First-principles data

Crystal; Case; Theory; Remark; Shortest distance from the molecule's Hf to the surface's Pt [Å]; Shortest distance from the molecule's N to the surface's Pt [Å]; Elongation of the molecule's most stretched Hf-N bond on adsorption [%]; Net Bader charge of the adsorbed molecule [e]
Pt (111), bare; tetrakis(ethylmethylamido)hafnium adsorbed, supercell area of 1.07 nm²; r2SCAN+rVV10; "crowded by its periodic images; its electronic state is in doubt"; 2.81; 2.09; 18; 0.65